DFT results

wurtzite ZnS alloyed with Mg at 33.3% of the cation sites, no applied stress, one SQS realization with cell contents Zn$_{32}$Mg$_{16}$S$_{48}$ by r2SCAN+rVV10 → average Born dynamical charge of Zn transverse to the c axis 1.92 e, mean c-axis Born effective charge of Zn 2.00 e, average Born dynamical charge of Mg transverse to the c axis 1.92 e, mean c-axis Born effective charge of Mg 2.02 e, average Born dynamical charge of S transverse to the c axis -1.92 e, mean c-axis Born effective charge of S -2.00 e